Within vdW-DF-cx, the (11-20) Ir2Fe surface [P-3m1] (thickness t = 6.7 Å) is found to have a magnetic moment of 0.9 Bohr magnetons per atom.
Zn2PCl [I-42d] was studied in PBEsol+D3(BJ), where its ΔEf equals -0.5 eV/atom.
Within rev-vdW-DF2, ordered MoSnSe2.5S1.5 [Pm] is found to have an atomic volume of 22 Å³/atom.
the (11-20) Ni2RuW2Si4 surface [P3m1] (thickness t = 5.9 Å) was studied in r²SCAN, where its mean nearest-neighbour distance equals 2.341 Å, its height difference between the highest and lowest nuclei in the film equals 4.138 Å and its shortest interatomic distance equals 2.266 Å.
V3Te2 [I4/mmm] was studied in SOGGA, where its density of states within about 0.4 eV of the Fermi energy equals 0.724 states/eV per atom.
Within GGA-PBEsol, an osmium atom occupying an iron lattice site in Al4FeMn3 [P4/mmm] (site fraction 1/4) is found to have an a-axis length of 2.849 Å, a cell length c of 12.19 Å, a mean dopant–neighbour distance over the 8 closest atoms of 2.500 Å and a volume change per atom of 1.253 %.
Within BEEF-vdW, Sb2TeSe2 [C2/m] (remark: doubtful: the gap is so narrow that the bands may be inverted) is found to have a direction-averaged hole mass mh (harmonic mean) of 0.326 m0.
Within GGA-PBEsol, a chromium atom occupying a tantalum lattice site in TaTe4 [Cccm] (site fraction 1/8) is found to have an a-axis length of 9.179 Å, a length of lattice vector b of 9.184 Å, a cell length c of 6.778 Å, a mean dopant–neighbour distance over the 8 closest atoms of 2.769 Å and a volume change per atom of -0.515 %.
Within vdW-DF-cx, a palladium atom occupying a ruthenium lattice site in RuV5Ge2 [P-4m2] (site fraction 1/4) is found to have a density of states within about 0.4 eV of the Fermi energy of 0.687 states/eV per atom.
A tin atom occupying an arsenic lattice site in AsOF [Pna2_1] (site fraction 1/8) was studied in rev-vdW-DF2, where its calculated widest gap in the density of states around EF equals 2.835 eV and its calculated occupied-unoccupied gap equals 0.506 eV.
Ti3Rh2In3 [P-62m] was studied in HSE, where its density of states within about 0.4 eV of the Fermi energy equals 0.348 states/eV per atom.
The (010) surface of Mg2Cd2ZnS5 [Cm] (6.0 Å film) was studied in GGA-PBEsol, where its conduction band minimum below the vacuum level equals 3.6 eV.